First-principles data

| crystal | symmetry | theory | mean electron mass [electron masses] |
|---|---|---|---|
| CaAg2Se2 | P-3m1 | PBEsol | 0.08 |